A 2D form of UB$_{2}$O$_{6}$ (#5) (1 layer) was studied in LDA+U+SOC, where its ionization energy equals 8.32 eV. A sheet of Sn2S3Te (C2/m) (2 layers) was studied in HSE06+D3, where its ionization energy equals 6.36 eV. The (11-20) surface of CaZnSbH (R3m) (4.3 Å film) was studied in PBEsol, where its ionization energy equals 4.45 eV. Within r2SCAN, the (10$\bar{1}$0) surface of MgCdZnS$_{3}$ (magnesium cadmium zinc sulfide) (#186) (3.4 Å film) is found to have an ionization energy of 5.22 eV. Cs$_{4}$TeHI (100) (#107) (8.5 Å film) was studied in HSEsol, where its ionization energy equals 2.93 eV. Within rVV10, a sheet of CoAsO4 (C2/m) (1 layer) is found to have an ionization energy of 7.37 eV. The (100) surface of NaMg$_{2}$InSe$_{4}$ (sodium magnesium indium selenide) (#121) (9.4 Å film) was studied in r²SCAN+D3(BJ), where its ionization energy equals 5.66 eV. Within vdW-DF2, neutral $\mathrm{Vac_{Sn}}$ (site 1 of 4) in a sheet of MgSn$_{4}$ZnO$_{6}$ (magnesium tin zinc oxide) (36-atom cell) (remark: doubtful) is found to have an ionization energy of 5.12 eV. Ag$_{3}$AsSe$_{4}$ (100) (#31) (15.9 Å film) was studied in LDA, where its ionization energy equals 5.25 eV. InGa$_{4}$AsSb$_{4}$ (11$\bar{2}$0) (#160) (6.5 Å film) was studied in LDA, where its ionization energy equals 4.86 eV. Within r2SCAN, the (11$\bar{2}$0) surface of SrMg$_{2}$P$_{2}$ (strontium magnesium phosphide) (#164) (10.7 Å film) is found to have an ionization energy of 4.38 eV. Within vdW-DF3-opt1, BeZn$_{3}$SeTe$_{3}$ (010) (#8) (8.3 Å film) is found to have an ionization energy of 5.53 eV. Hg$_{2}$Zn$_{3}$SeTe$_{4}$ (11$\bar{2}$0) (#160) (6.5 Å film) was studied in HSE06, where its ionization energy equals 5.68 eV. LaRh$_{2}$B$_{2}$N (100) (#139) (3.9 Å film) was studied in HSE06 (remark: doubtful: this k-mesh is coarse for a metal), where its ionization energy equals 4.22 eV. The (010) surface of BaZn2Sb2 (Pnma) (4.5 Å film) was studied in HSE06, where its ionization energy equals 4.28 eV. intermetallic RbKAu$_{2}$ (110) (#38) (10.0 Å film) was studied in PBEsol, where its ionization energy equals 3.07 eV. Within PBEsol, BaCdAsF (100) (#129) (10.9 Å film) is found to have an ionization energy of 3.60 eV. Hf$_{2}$CN$_{4}$ (10$\bar{1}$1) (#164) (5.7 Å film) was studied in PBEsol, where its ionization energy equals 5.63 eV. The (010) surface of InAlTe3 (P21/c) (12.2 Å film) was studied in HSE12+SOC, where its ionization energy equals 6.01 eV. A 2D form of ScBiSb$_{2}$Se$_{6}$ (#8) (1 layer) was studied in r²SCAN+D3(BJ) (remark: doubtful), where its ionization energy equals 5.47 eV. The (100) surface of PbBrI (Pnma) (8.7 Å film) was studied in HSE06, where its ionization energy equals 6.40 eV. Within mBEEF, the (001) surface of KTlCl$_{4}$ (potassium thallium chloride) (#88) (7.5 Å film) is found to have an ionization energy of 8.30 eV. A sheet of SnB2O3F2 (P31m) (1 layer) was studied in optB88-vdW (remark: doubtful), where its ionization energy equals 10.44 eV. The (110) surface of CsTiSeS2 (P-1) (3.4 Å film) was studied in PBEsol, where its ionization energy equals 3.37 eV.